First-principles data

Mg5ZrAg6 (Immm); DFT (r2SCAN); unscreened plasma energy of the conduction electrons 3.96 eV; lowest principal unscreened plasma frequency 3.09 eV; position of the lowest plasmon resonance 8.71 eV; Q_LSP (−ε′/ε″) at 633 nm 0.83; α_s (opaque sample) 28 %; visible transmittance T_vis at a film thickness of 10 nm 25 %
Hf2Pt3Ag (P4mm); DFT (r2SCAN); unscreened plasma energy of the conduction electrons 4.67 eV; lowest principal unscreened plasma frequency 4.01 eV; position of the lowest plasmon resonance 11.69 eV; α_s (opaque sample) 53 %; visible transmittance T_vis at a film thickness of 10 nm 37 %; spectral width of the hyperbolic regime 0.00 eV
BaPtCu2 (R3m); DFT (r2SCAN); unscreened plasma energy of the conduction electrons 4.78 eV; lowest principal unscreened plasma frequency 2.88 eV; position of the lowest plasmon resonance 6.52 eV; Q_LSP (−ε′/ε″) at 633 nm 0.02; α_s (opaque sample) 46 %; visible transmittance T_vis at a film thickness of 10 nm 39 %
LaPd2BiSb (P4/nmm); DFT (r2SCAN); unscreened plasma energy of the conduction electrons 3.69 eV; lowest principal unscreened plasma frequency 3.21 eV; position of the lowest plasmon resonance 11.79 eV; α_s (opaque sample) 45 %; visible transmittance T_vis at a film thickness of 10 nm 30 %; spectral width of the hyperbolic regime 0.00 eV
SrAu2Sn2 (P4/nmm); DFT (r2SCAN); unscreened plasma energy of the conduction electrons 5.24 eV; lowest principal unscreened plasma frequency 4.44 eV; position of the lowest plasmon resonance 11.90 eV; Q_LSP (−ε′/ε″) at 633 nm 0.40; α_s (opaque sample) 37 %; visible transmittance T_vis at a film thickness of 10 nm 35 %
ZrRhSn (P-62c); DFT (r2SCAN); unscreened plasma energy of the conduction electrons 1.94 eV; lowest principal unscreened plasma frequency 1.03 eV; position of the lowest plasmon resonance 16.05 eV; α_s (opaque sample) 47 %; visible transmittance T_vis at a film thickness of 10 nm 17 %; spectral width of the hyperbolic regime 0.00 eV
SrPdSn6 (Amm2); DFT (r2SCAN); unscreened plasma energy of the conduction electrons 4.92 eV; lowest principal unscreened plasma frequency 3.91 eV; position of the lowest plasmon resonance 13.02 eV; Q_LSP (−ε′/ε″) at 633 nm 0.58; α_s (opaque sample) 28 %; visible transmittance T_vis at a film thickness of 10 nm 17 %
ScHf3C2Se2 (P3m1); DFT (r2SCAN); unscreened plasma energy of the conduction electrons 3.16 eV; lowest principal unscreened plasma frequency 1.98 eV; position of the lowest plasmon resonance 20.26 eV; α_s (opaque sample) 54 %; visible transmittance T_vis at a film thickness of 10 nm 43 %; spectral width of the hyperbolic regime 0.00 eV